Crystal	Symmetry	Theory	Remark	Energy of formation [eV per atom]	measured
CsCaTlF4	I4mm	PET-MAD-S 1.6 (machine-learned potential)	-	-3.2	-
CaHg₃F₈	Pm3̄m	r2SCAN meta-GGA	-	-2.3	-
AuSn2	Pnnm	r2SCAN meta-GGA	-	-0.1	AuSn2 (Pbca): formation enthalpy -10.14 kcal/mol (298.15 K)
W₂RhAl	I4/mmm	SOGGA	-	-0.2	-
LuHBrI	P6₃mc	rVV10	-	-1.5	-
RbNaSb₂S₄	C2	DFT (PBEsol)	-	-0.7	-
Fe5Pt	Cmmm	DFT (PBEsol)	-	0.0	-
Ge₂SiN₄	R3m	r2SCAN meta-GGA	doubtful: two programs disagree under PBEsol	-0.4	-